Computed values

ordered GeS0.25Te0.25Se0.5 (Pm) was studied in PBEsol (remark: doubtful: it includes the strain energy of another functional's geometry), where its enthalpy of mixing ΔH_mix from the Pm end members Ge4SSe3 and Ge4STe3 equals 20.81 meV/atom.